Simulation summary

tetragonal ordered Ta₅Te₀.₅Se₁.₅ [P4mm]; r2SCAN+rVV10; lightness in the CIE L*a*b* color space 76; CIELAB a* (+ red, − green) 0.00; CIELAB b* (+ yellow, − blue) 8; CIE 1976 a,b chroma 8
orthorhombic ordered Ba₀.₅Ca₀.₅Au₅ [Pmmm]; DFT (r2SCAN); lightness in the CIE L*a*b* color space 80; CIELAB a* (+ red, − green) 6; CIELAB b* (+ yellow, − blue) 12; CIE 1976 a,b chroma 13
tetragonal ZrPd₁₄Au [P4/mmm]; DFT (r2SCAN); lightness in the CIE L*a*b* color space 83; CIELAB a* (+ red, − green) 3; CIELAB b* (+ yellow, − blue) 4; CIE 1976 a,b chroma 5
monoclinic BaIn₃Bi₄ [C2/m]; r2SCAN+rVV10; lightness in the CIE L*a*b* color space 85; CIELAB a* (+ red, − green) 1; CIELAB b* (+ yellow, − blue) 1; CIE 1976 a,b chroma 2
orthorhombic ScMg₂Ag [Cmcm]; DFT (r2SCAN); lightness in the CIE L*a*b* color space 84; CIELAB a* (+ red, − green) 0.00; CIELAB b* (+ yellow, − blue) 14; CIE 1976 a,b chroma 14
tetragonal Cu₃NbO₄ [I4̄2m]; DFT (r2SCAN); lightness in the CIE L*a*b* color space 65; CIELAB a* (+ red, − green) -3; CIELAB b* (+ yellow, − blue) -8; CIE 1976 a,b chroma 9
triclinic MgNiZn₃ [P1]; DFT (r2SCAN); lightness in the CIE L*a*b* color space 82; CIELAB a* (+ red, − green) 1; CIELAB b* (+ yellow, − blue) -3; CIE 1976 a,b chroma 3
hexagonal Zr₆PtAl₂ [P6̄2m]; DFT (r2SCAN); lightness in the CIE L*a*b* color space 78; CIELAB a* (+ red, − green) 2; CIELAB b* (+ yellow, − blue) -4; CIE 1976 a,b chroma 4
orthorhombic ScTi₂N₃ [Immm]; DFT (r2SCAN); lightness in the CIE L*a*b* color space 63; CIELAB a* (+ red, − green) 37; CIELAB b* (+ yellow, − blue) 33; CIE 1976 a,b chroma 49
cubic Ni₆Sn₂B [Fm3̄m]; DFT (r2SCAN); lightness in the CIE L*a*b* color space 75; CIELAB a* (+ red, − green) 0.00; CIELAB b* (+ yellow, − blue) 11; CIE 1976 a,b chroma 11
Sr2SnAs2 [P4/mbm]; r2SCAN+rVV10; lightness in the CIE L*a*b* color space 69; CIELAB a* (+ red, − green) -2; CIELAB b* (+ yellow, − blue) -3; CIE 1976 a,b chroma 4
Ti6PtAs2 [P-62m]; DFT (r2SCAN); lightness in the CIE L*a*b* color space 79; CIELAB a* (+ red, − green) 3; CIELAB b* (+ yellow, − blue) 6; CIE 1976 a,b chroma 7
monoclinic AgCu₂TeS [P2₁/m]; DFT (r2SCAN); lightness in the CIE L*a*b* color space 54; CIELAB a* (+ red, − green) -9; CIELAB b* (+ yellow, − blue) -7; CIE 1976 a,b chroma 12
NbCoIrAl [F-43m]; DFT (r2SCAN); lightness in the CIE L*a*b* color space 76; CIELAB a* (+ red, − green) 3; CIELAB b* (+ yellow, − blue) -5; CIE 1976 a,b chroma 6
trigonal Ba₃Au₂ [P3̄m1]; DFT (r2SCAN); lightness in the CIE L*a*b* color space 78; CIELAB a* (+ red, − green) 1; CIELAB b* (+ yellow, − blue) 25; CIE 1976 a,b chroma 25
tetragonal BaPd₄Ge₄ [I4/m]; DFT (r2SCAN); lightness in the CIE L*a*b* color space 81; CIELAB a* (+ red, − green) 0.00; CIELAB b* (+ yellow, − blue) 9; CIE 1976 a,b chroma 9